| Formula | Space group | Method | Mean Bader effective charge Q$_B$ of Zr [e] | Mean Bader effective charge Q$_B$ of Ir [e] | Mean Bader effective charge Q$_B$ of B [e] |
|---|---|---|---|---|---|
| Zr2Ir6B | P4/mmm | DFT-r2SCAN | 1.91 | -0.66 | 0.16 |